First-principles data

Task: estimate the DFT-LDA result for orthorhombic PtNO$_2$F$_6$ in Cmmm.
Answer: density of states N(E) averaged over approximately E$_F$ ± 0.2 eV 0.728 states/eV per atom, spin polarisation in the vicinity of the Fermi level -55.74 % and largest local magnetic moment (spin contribution) 0.418 Bohr magnetons

Q: What does WC give for orthorhombic Pt$_5$Cu in Cmmm (cell parameters taken from Pt$_5$Au)?
A: The density of states N(E) averaged over approximately E$_F$ ± 0.2 eV is 1.132 states/eV per atom.

Q: What does HSE give for tetragonal Lu$_2$BiO$_2$ in I4/mmm (under 16 GPa)?
A: The density of states N(E) averaged over approximately E$_F$ ± 0.2 eV is 0.083 states/eV per atom.

Q: What does GGA-PBEsol give for rhombohedral CaAl$_2$ in R$\bar{3}$m?
A: The density of states N(E) averaged over approximately E$_F$ ± 0.2 eV is 0.493 states/eV per atom and the Fermi-surface average of v$_F$ is 6.574 10⁵ m/s.

Task: estimate the r2SCAN+rVV10 result for monoclinic NbIr$_2$ in C2/m.
Answer: density of states N(E) averaged over approximately E$_F$ ± 0.2 eV 0.846 states/eV per atom

Task: estimate the vdW-DF-C09 result for ZrTe2 in R-3m.
Answer: density of states N(E) averaged over approximately E$_F$ ± 0.2 eV 0.321 states/eV per atom

Task: estimate the GGA-PBEsol result for Co2PtFe4 in I4mm.
Answer: density of states N(E) averaged over approximately E$_F$ ± 0.2 eV 0.899 states/eV per atom, spin polarisation in the vicinity of the Fermi level -21.92 % and largest local magnetic moment (spin contribution) 2.837 Bohr magnetons

Task: estimate the HSE12s result for YbNiIn2 in Cmcm (-2% uniaxial strain along [010]).
Answer: density of states N(E) averaged over approximately E$_F$ ± 0.2 eV 0.320 states/eV per atom

Q: What does r²SCAN give for tetragonal In$_5$SiS$_4$ in I4/m (cell parameters taken from Sc$_5$SiS$_4$)?
A: The density of states N(E) averaged over approximately E$_F$ ± 0.2 eV is 0.214 states/eV per atom.

Q: What does GGA-PBEsol give for tetragonal Sr$_2$MgPd$_4$Sb$_3$ in P$\bar{4}$m2 (biaxially strained by +1.2% in the (100) plane)?
A: The density of states N(E) averaged over approximately E$_F$ ± 0.2 eV is 0.419 states/eV per atom and the average in-plane stress (tensile positive) is 1.738 GPa.

Task: estimate the SCAN result for tetragonal Mn$_2$B in I4/mcm.
Answer: density of states N(E) averaged over approximately E$_F$ ± 0.2 eV 0.780 states/eV per atom

Task: estimate the r2SCAN+rVV10 result for monoclinic Mn$_2$CrTe$_6$ in C2/m (cell parameters taken from V$_2$CrTe$_6$).
Answer: density of states N(E) averaged over approximately E$_F$ ± 0.2 eV 0.360 states/eV per atom, spin polarisation in the vicinity of the Fermi level 50.18 % and largest local magnetic moment (spin contribution) 3.550 Bohr magnetons

Task: estimate the GGA-PBEsol result for monoclinic ZrWV$_2$C$_4$ in C2/m.
Answer: density of states N(E) averaged over approximately E$_F$ ± 0.2 eV 0.424 states/eV per atom, Hill-averaged shear modulus G$_H$ 194.9 GPa, modulus of elasticity (Hill average) 480.6 GPa, Poisson's ratio (Voigt–Reuss–Hill average) 0.233, polycrystalline longitudinal elastic wave velocity v$_l$ 7.989 km s⁻¹ and transverse wave speed c$_T$ in a polycrystalline solid 4.713 km s⁻¹

Q: What does vdW-DF3-opt1 give for tetragonal Sc$_3$PdNi$_2$ in P4/mmm?
A: The density of states N(E) averaged over approximately E$_F$ ± 0.2 eV is 0.609 states/eV per atom.

Task: estimate the GGA-PBEsol result for Rh3Pt4 in Immm (at 4 GPa).
Answer: density of states N(E) averaged over approximately E$_F$ ± 0.2 eV 1.710 states/eV per atom

Task: estimate the LDA+SOC result for α-SnO (-2.4% uniaxial deformation along [110]).
Answer: density of states N(E) averaged over approximately E$_F$ ± 0.2 eV 0.058 states/eV per atom

Q: What does r²SCAN give for RuCo2AlC in P4/mmm?
A: The density of states N(E) averaged over approximately E$_F$ ± 0.2 eV is 0.406 states/eV per atom, the spin polarisation in the vicinity of the Fermi level is -5.05 % and the largest local magnetic moment (spin contribution) is 0.914 Bohr magnetons.

Task: estimate the WC result for tetragonal ZrIr$_6$Al in P4/mmm (uniaxially strained by +2% along [001], zero transverse strain).
Answer: density of states N(E) averaged over approximately E$_F$ ± 0.2 eV 0.900 states/eV per atom

Task: estimate the WC result for orthorhombic Ca$_2$Ir$_2$Al in Immm (+1.5% uniaxial deformation along [001]).
Answer: density of states N(E) averaged over approximately E$_F$ ± 0.2 eV 0.479 states/eV per atom

Task: estimate the WC result for monoclinic AuPTe in Cm (remark: doubtful: the k-mesh, or the interpolation on it, may be too coarse).
Answer: density of states N(E) averaged over approximately E$_F$ ± 0.2 eV 0.310 states/eV per atom

Q: What does optB86b-vdW give for tetragonal Ta$_2$Mn$_3$Al in P4/mmm (biaxially strained by -1.2% in the (110) plane)?
A: The density of states N(E) averaged over approximately E$_F$ ± 0.2 eV is 0.906 states/eV per atom, the spin polarisation in the vicinity of the Fermi level is -73.33 %, the largest local magnetic moment (spin contribution) is 0.850 Bohr magnetons, the E$_{strained}$ − E$_{unstrained}$ is 4.637 meV/atom and the average in-plane stress (tensile positive) is -4.741 GPa.

Task: estimate the r²SCAN result for hexagonal Mo$_4$AlGeC$_2$ in P$\bar{6}$m2 (biaxially strained by +2.4% in the (10$\bar{1}$0) plane).
Answer: density of states N(E) averaged over approximately E$_F$ ± 0.2 eV 0.573 states/eV per atom, E$_{strained}$ − E$_{unstrained}$ 17.79 meV/atom and average in-plane stress (tensile positive) 8.510 GPa

Q: What does DFT-LDA give for cubic Laves phase HfCo$_2$?
A: The density of states N(E) averaged over approximately E$_F$ ± 0.2 eV is 1.290 states/eV per atom and the largest local magnetic moment (spin contribution) is 0.000 Bohr magnetons.

Task: estimate the DFT-LDA result for NiCu3Al in I4mm (at 5 GPa).
Answer: density of states N(E) averaged over approximately E$_F$ ± 0.2 eV 0.419 states/eV per atom

Q: What does GGA-PBEsol give for Ti2AlC MAX phase in P63/mmc (+2% uniaxial strain along [0001])?
A: The density of states N(E) averaged over approximately E$_F$ ± 0.2 eV is 0.351 states/eV per atom, the E$_{strained}$ − E$_{unstrained}$ is 4.432 meV/atom and the uniaxial normal stress (compression negative) is 5.094 GPa.

Task: estimate the optPBE-vdW result for rhombohedral Rh$_3$Cu$_2$ in R$\bar{3}$m.
Answer: density of states N(E) averaged over approximately E$_F$ ± 0.2 eV 1.124 states/eV per atom

Task: estimate the HISS result for Mo2W5 in R-3m (on the lattice of Ta2W5).
Answer: density of states N(E) averaged over approximately E$_F$ ± 0.2 eV 0.299 states/eV per atom

Task: estimate the r²SCAN result for tetragonal HfAgGe$_2$ in P4/nmm.
Answer: density of states N(E) averaged over approximately E$_F$ ± 0.2 eV 0.383 states/eV per atom, Hill-averaged shear modulus G$_H$ 63.24 GPa, modulus of elasticity (Hill average) 161.2 GPa, elastic stiffness constant C$_{11}$ 197.8 GPa, elastic stiffness constant C$_{12}$ 104.4 GPa and elastic stiffness constant C$_{13}$ 80.80 GPa

Q: What does BEEF-vdW give for orthorhombic Ru$_3$Co$_2$Rh$_3$ in Pmm2 (under 2.5 GPa)?
A: The density of states N(E) averaged over approximately E$_F$ ± 0.2 eV is 1.310 states/eV per atom, the spin polarisation in the vicinity of the Fermi level is 5.68 % and the largest local magnetic moment (spin contribution) is 1.510 Bohr magnetons.

Task: estimate the DFT-LDA result for tetragonal TaS$_2$ in P4$_2$/mnm.
Answer: density of states N(E) averaged over approximately E$_F$ ± 0.2 eV 0.466 states/eV per atom

Q: What does HSE give for TaCuB in Cmcm (at 8 GPa)?
A: The density of states N(E) averaged over approximately E$_F$ ± 0.2 eV is 0.286 states/eV per atom.

Q: What does DFT-LDA give for PdIn3Bi3 in I4mm (remark: doubtful)?
A: The density of states N(E) averaged over approximately E$_F$ ± 0.2 eV is 0.463 states/eV per atom.